* Cd₂SSe [Cm], (100)-plane biaxial strain: +0.5%: MACE-MPA-0+D3(BJ) (machine-learned potential) strain energy 0.212 meV per atom, mean in-plane stress (negative in compression) 0.254 GPa
* Mo₂W₂Nb₃ [Fmm2], (001)-plane biaxial strain: +1.5%: PET-OMat-S (machine-learned potential) strain energy 7.234 meV per atom, mean in-plane stress (negative in compression) 4.364 GPa
* MgZnO2 [Cm], +1.5% uniaxial strain along [010]: PBE strain energy 0.951 meV per atom, σ (uniaxial, tension positive) 1.722 GPa
* WGeSi [Cmcm], uniaxial [100] strain of +1.6%, laterally clamped: LDA strain energy 4.909 meV per atom, σ (uniaxial, tension positive) 7.017 GPa
* AlInPAs [P3m1], (0001)-plane biaxial strain: -2.4%: GFN1-xTB (tight binding) strain energy 10.75 meV per atom, mean in-plane stress (negative in compression) -3.158 GPa
* Zr₄O₇Te [Pmm2], uniaxial strain ε = +2.4% along [010]: PET-OMAD-S (machine-learned potential) strain energy 3.838 meV per atom, σ (uniaxial, tension positive) 3.619 GPa
* fluorite-type CuAl₂ [Fm3̄m], (001)-plane biaxial strain: -2%: PET-OMAD-S (machine-learned potential) strain energy 6.743 meV per atom, mean in-plane stress (negative in compression) -3.459 GPa
* Zn₂CdMg₃O₆ [Cm], (001)-plane biaxial strain: +2.4%: PBEsol strain energy 6.535 meV per atom, mean in-plane stress (negative in compression) 3.445 GPa
* Ni₃CoSi₈ [Pmmm], (001)-plane biaxial strain: -2%: PET-MAD-S 1.6 (machine-learned potential) strain energy 10.85 meV per atom, mean in-plane stress (negative in compression) -7.053 GPa
* InGaNAs [R3m], -1.2% biaxial strain in the (0001) plane: PET-MAD-S 1.6 (machine-learned potential) strain energy 1.595 meV per atom, mean in-plane stress (negative in compression) -1.080 GPa
* Cd₆S₃Se₂Te [P31m], uniaxial strain ε = -1.5% along [11̄00]: PET-OMAD-S (machine-learned potential) strain energy 0.897 meV per atom, σ (uniaxial, tension positive) -0.686 GPa
* GaAlAsBi [I2₁2₁2₁], (001)-plane biaxial strain: +2%: PBEsol strain energy 5.040 meV per atom, mean in-plane stress (negative in compression) 1.505 GPa
* FePtNi2 [P2/m], +2.25% biaxial strain in the (010) plane, other dimensions held: EAM (force field) strain energy 13.00 meV per atom, mean in-plane stress (negative in compression) 7.439 GPa
* sphalerite-type cadmium telluride, uniaxial strain ε = -1.6% along [001]: r2SCAN strain energy 0.652 meV per atom, σ (uniaxial, tension positive) -0.360 GPa
* rhombohedral perovskite potassium niobate, uniaxial strain ε = -1% along [112̄0]: PBEsol strain energy 0.693 meV per atom, σ (uniaxial, tension positive) -1.555 GPa
* SnF₂ (stannous fluoride) [P4₁2₁2], (110)-plane biaxial strain: +1%: CHGNet 0.3.0 (machine-learned potential) strain energy 0.299 meV per atom, mean in-plane stress (negative in compression) 0.374 GPa
* CuPt-ordered GaInAs₂ [R3m], (0001)-plane biaxial strain: -1.5%: PBEsol strain energy 5.182 meV per atom, mean in-plane stress (negative in compression) -2.078 GPa
* Ti₃Sr₂BaO₉ [P3̄m1], (0001)-plane biaxial strain: +0.5%: SevenNet-0 (machine-learned potential) strain energy 0.651 meV per atom, mean in-plane stress (negative in compression) 1.646 GPa
* Hf2ZrSe6 [P-3m1], +1.6% biaxial strain in the (0001) plane, other dimensions held: rev-vdW-DF2 strain energy 5.666 meV per atom, mean in-plane stress (negative in compression) 2.152 GPa
* In₄PAs₂Sb [Amm2], uniaxial [010] strain of +1.6%, laterally clamped: MACE-MPA-0 (machine-learned potential) strain energy 1.875 meV per atom, σ (uniaxial, tension positive) 1.217 GPa
* Sn₂Si₇C [P1], (001)-plane biaxial strain: +1.2%: SevenNet-l3i5 (machine-learned potential) (remark: doubtful: it relaxed to a cell whose proportions differ from the given one's by over 8%) strain energy 1.919 meV per atom, mean in-plane stress (negative in compression) 1.257 GPa
* TiTa₅C₆ [Cmmm], uniaxial strain ε = +1.5% along [100]: PBEsol strain energy 4.760 meV per atom, σ (uniaxial, tension positive) 9.505 GPa
* WSeTe, two-dimensional crystal, +2.25% uniaxial strain along the shortest lattice vector: r2SCAN strain energy 5.302 meV per atom, 2D uniaxial stress σ (positive in tension) 2.184 N/m
* Zn₃Mg₂S₄Se [R3m], uniaxial strain ε = +4.5% along [112̄0]: PET-OMat-S (machine-learned potential) strain energy 8.764 meV per atom, σ (uniaxial, tension positive) 2.775 GPa
* AlGa₂In₂N₅ [R3m], uniaxial strain ε = +2% along [112̄0]: PET-OMat-S (machine-learned potential) strain energy 3.436 meV per atom, σ (uniaxial, tension positive) 4.927 GPa
* Zn3V2O8 [Cmce], +2.4% biaxial strain in the (100) plane, other dimensions held: r2SCAN strain energy 11.74 meV per atom, mean in-plane stress (negative in compression) 6.983 GPa
* NiLa₂O₄ [Fmmm], (110)-plane biaxial strain: -2.4%: PET-OMat-S (machine-learned potential) strain energy 11.61 meV per atom, mean in-plane stress (negative in compression) -5.822 GPa
* GeSi9C2 [Pm], -1% uniaxial strain along [100]: PET-OMAD-S (machine-learned potential) strain energy 0.977 meV per atom, σ (uniaxial, tension positive) -1.810 GPa
* WSSe [P3̄m1], uniaxial strain ε = +0.75% along [112̄0]: GFN1-xTB (tight binding) strain energy 0.578 meV per atom, σ (uniaxial, tension positive) 1.359 GPa
* In₂TeS [Ima2], +4.5% [100]/[010] shear strain: PBE strain energy 1.829 meV per atom, shear stress τ 0.425 GPa
* Ag6InSn [P4/mmm], +2% uniaxial strain along [001]: SevenNet-0 (machine-learned potential) strain energy 0.774 meV per atom, σ (uniaxial, tension positive) 0.658 GPa
* Ti₂CN [P3̄m1], uniaxial strain ε = +2.25% along [0001]: GFN1-xTB (tight binding) strain energy 6.430 meV per atom, σ (uniaxial, tension positive) 8.510 GPa